At the HSE06 level, a complex of a magnesium substitutional on aluminum and a copper interstitial defect in corundum (aluminum oxide) (charge -1, spin 1/2, about C3 symmetry, nucleus: O with 3 Al at 1.79 to 1.88 Å and 1 Cu at 2.14 Å, 2.38 Å from the atom with the most spin, mean of 3 alike) (remark: this charge is never the stable one; the sign means little, as η is near 1) shows a quadrupole coupling eQVzz/h of ¹⁷O of 2.23 MHz and a field-gradient asymmetry η of 0.94.

At the HSE06 level, Al on Zr's site next to W on Hf's site in HfZrO4 in Pc (polar orthorhombic phase, Hf and Zr in alternate (001) planes, charge -3, spin 1, about C1 symmetry, nucleus: O with 1 Hf at 2.03 Å, 1 Zr at 2.08 Å and 1 W at 2.10 Å, 2.1 Å from the atom with the most spin) (remark: the sign means little, as η is near 1) shows a quadrupole coupling eQVzz/h of ¹⁷O of -2.46 MHz and a field-gradient asymmetry η of 1.

At the r2SCAN on HSE06 geometries level, Zr on Hf's site next to Zr on Hf's site in monoclinic HfO2 in P21/c (charge -1, spin 1/2, about C1 symmetry, nucleus: O with 2 Hf at 2.11 to 2.25 Å and 2 Zr at 2.15 to 2.21 Å, 2.21 Å from the atom with the most spin) shows a quadrupole coupling eQVzz/h of ¹⁷O of 0.34 MHz and a net spin on the atom (in its Voronoi cell) of 0.071 electrons.

According to r2SCAN on HSE06 geometries, Cl on O's site in cubic Y2O3 in Ia-3 (charge 0, spin 1/2, about C1 symmetry, nucleus: O with 4 Y at 2.23 to 2.29 Å, 3.87 Å from the atom with the most spin) has a quadrupole coupling eQVzz/h of ¹⁷O of -0.64 MHz and a net spin on the atom (in its Voronoi cell) of 0.049 electrons.

At the r2SCAN on HSE06 geometries level, a complex of an aluminum substitutional on zirconium and a hydrogen interstitial defect in monoclinic zirconium dioxide in #14 (charge +1, spin 1/2, about C1 symmetry, nucleus: O with 1 Al at 1.96 Å and 3 Zr at 2.14 to 2.34 Å, 2.7 Å from the atom with the most spin) (remark: a lower, rearranged state exists) shows a quadrupole coupling eQVzz/h of ¹⁷O of 1.00 MHz and a net spin on the atom (in its Voronoi cell) of 0.032 electrons.

At the r2SCAN on HSE06 geometries level, a complex of a nitrogen substitutional on oxygen and a gallium self-interstitial in beta-gallium(III) oxide in #12 (charge +1, spin 1/2, on the O site with 3 Ga at a mean 1.87 Å, about Cs symmetry, nucleus: O with 3 Ga at 1.81 to 1.94 Å, 4.41 Å from the atom with the most spin, mean of 4 alike) (remark: this charge is never the stable one) shows a quadrupole coupling eQVzz/h of ¹⁷O of 5.14 MHz and a net spin on the atom (in its Voronoi cell) of 0.003 electrons.

According to HSE06, F on O's site next to F on O's site in MgO in Fm-3m (charge +1, spin 1/2, about D2h symmetry, nucleus: O with 6 Mg at 2.09 to 2.12 Å, 3.64 Å from the atom with the most spin, mean of 8 alike) (remark: this charge is never the stable one; the sign means little, as η is near 1) has a quadrupole coupling eQVzz/h of ¹⁷O of -0.19 MHz and a field-gradient asymmetry η of 0.94.

According to r2SCAN on HSE06 geometries, a palladium substitutional on titanium in antiferrodistortive STO (charge -1, spin 1/2, about C1 symmetry, nucleus: O with 1 Ti at 1.82 Å, 1 Pd at 2.13 Å and 3 Sr at 2.56 to 2.76 Å, 2.13 Å from the atom with the most spin, mean of 2 alike) (remark: some of the distortion may be the host's own) has a quadrupole coupling eQVzz/h of ¹⁷O of -2.44 MHz and a net spin on the atom (in its Voronoi cell) of 0.115 electrons.

At the DD-PBE0 on HSE06 geometries level, a complex of a boron substitutional on silicon and a nitrogen substitutional on oxygen in zircon-type hafnium silicate (charge -1, spin 1/2, about Cs symmetry, nucleus: O with 1 Si at 1.62 Å and 2 Hf at 2.11 to 2.25 Å, 2.88 Å from the atom with the most spin, mean of 2 alike) (remark: the sign means little, as η is near 1) shows a quadrupole coupling eQVzz/h of ¹⁷O of 2.53 MHz.

According to r2SCAN on HSE06 geometries, Co on Ti's site in rutile TiO2 in P42/mnm (charge +1, spin 1, about C1 symmetry, nucleus: O with 3 Ti at 1.93 to 1.99 Å, 2.83 Å from the atom with the most spin, mean of 2 alike) (remark: this charge is never the stable one) has a quadrupole coupling eQVzz/h of ¹⁷O of 1.32 MHz and a net spin on the atom (in its Voronoi cell) of 0.019 electrons.

At the r2SCAN on HSE06 geometries level, a complex of an aluminum substitutional on silicon and a zirconium substitutional on silicon in α-quartz silica (charge 0, spin 1/2, about C1 symmetry, nucleus: O with 1 Si at 1.61 Å and 1 Al at 1.73 Å, 2.39 Å from the atom with the most spin) (remark: HSE06, which gave the structure, may spread the hole too far) shows a quadrupole coupling eQVzz/h of ¹⁷O of 3.62 MHz and a net spin on the atom (in its Voronoi cell) of 0.265 electrons.